DFT results

We ran LAK on r²SCAN geometries on an In atom (bonded to 5 O; 3.38 Å from the defect) at an O vacancy holding two H (charge 0; as two H on metals; the missing O was bonded to 1 In and 2 Ga; nearest metals Ga at 1.6 Å, In at 2.2 Å, Ga at 2.5 Å, Zn at 2.9 Å and Ga at 3.6 Å) in low-density amorphous InGaZnO₄ (5.53 g/cm³) (remark: such values missed their lab check, which had only other elements; a learned potential made the glass) and found that its C_Q (e²qQ/h) of ¹¹⁵In is 157 MHz.